| Formula | Symmetry | System | Functional | δ(Ir) relative to metallic Ir [mm/s] |
|---|---|---|---|---|
| Zn4PtIr2 | Cmmm | 193Ir Mössbauer spectrum | DFT (r2SCAN) | -0.88 |